First-principles data

| compound | space group | system | functional | result |
|---|---|---|---|---|
| La2Si2O7 | P1 | Se substituting for O (site 1 of 14), 1 in 28 | HSE06 | calculated max. energy gap near EF 4.943 eV; calculated electronic gap between occupied and empty levels 4.943 eV |
| PdScLiGe | F4̄3m | - | HLE16 | extraordinary minus ordinary refractive index 0.000 |